[HSE06@PBE] P, Ge substituting for P in a sheet, 1 in 32: ionization energy = 6.14 eV
[PBEsol] CuInSSe (No. 156), (11-20) surface, 4.0 Å thin film: ionization energy = 5.12 eV
[rSCAN] WSeTe, two-dimensional (2D) nanosheet (remark: doubtful): ionization energy = 5.57 eV
[LDA] BiSbSe3, two-dimensional (2D) nanosheet: ionization energy = 5.67 eV
[PBE] MgV2O6 (No. 12), (010) surface, 5.2 Å thin film: ionization energy = 7.62 eV
[r²SCAN] Ge2Si (Imma), (100) surface, 4.0 Å film, hydrogen-capped: ionization energy = 5.09 eV
[PBEsol] tetragonal GeO2, (001) surface, 7.2 Å thin film: ionization energy = 7.00 eV
[LDA] rutile SnO2 (P42/mnm), (001) surface, 6.5 Å film: ionization energy = 6.96 eV; vs measured: SnO2 (P42/mnm): ionisation energy = 8.6 eV
[revTPSS] CaMg2Bi2, (11-20) film, about 10 Å thick, with As for the outermost Bi: ionization energy = 3.88 eV
[PBE+D3(BJ)] SnGeO4 (P21/c), (010) surface, 9.4 Å film: ionization energy = 7.97 eV
[PBE0@PBE] SnGeSe2 (No. 11), two-dimensional (2D) nanosheet, 1-layer slab: ionization energy = 5.36 eV
[vdW-DF] Al2NP (No. 160), (11-20) surface, 7.0 Å thin film: ionization energy = 5.33 eV